Simulation summary

* Y$_2$O$_3$ (amorphous), reaction Y-O + NH3 → Y-NH2 + H-O of one molecule with one Y-O bond, product state at one 2.19 Å bond chosen for a low-energy transition state, attacked Y bonded to 6 O, leaving O bonded to 3 Y at 113° and 124° to that bond: r²SCAN+rVV10 (remark: a learned potential made the glass; other bonds change too; the attacked bond doesn't fully break) distance between the attacked Y and the leaving O 2.37 angstrom, interatomic distance from the attacked Y center to the N of the reacting molecule 2.48 angstrom, d(N_molecule–H_transferred) 2.74 angstrom, distance of the transferred hydrogen atom from the leaving oxygen atom 0.98 angstrom